Cu₃V₄InO₁₂ (Im3̄, no. 204)
functional: PET-OMat-S (machine-learned potential)
lowest zone-center optical phonon frequency (negative if imaginary): -28.31 cm^-1

CrCaH₆ (R3̄, no. 148)
functional: PBEsol
lowest zone-center optical phonon frequency (negative if imaginary): -687.4 cm^-1

Al₃Zn₄Rh₄Ir₄Ge (P4̄2m, no. 111)
functional: PET-OMAD-S (machine-learned potential)
lowest zone-center optical phonon frequency (negative if imaginary): 96.51 cm^-1

ZnAsP (P3m1, no. 156)
functional: LDA
lowest zone-center optical phonon frequency (negative if imaginary): 122.8 cm^-1

ZnGeSe3 (R-3)
functional: MACE-MPA-0 (machine-learned potential)
lowest zone-center optical phonon frequency (negative if imaginary): 48.87 cm^-1

In₃Rh₄Y₂ (P3̄m1, no. 164)
functional: PET-OMat-S (machine-learned potential)
lowest zone-center optical phonon frequency (negative if imaginary): 34.57 cm^-1

CsKZn2As2 (P-3m1)
functional: r2SCAN
lowest zone-center optical phonon frequency (negative if imaginary): 45.97 cm^-1

C₁₀H₂Cl₂O₂S₂ (P2₁/c, no. 14), at 6 GPa
functional: PET-OMat-S+D3(BJ) (machine-learned potential)
lowest zone-center optical phonon frequency (negative if imaginary): 25.17 cm^-1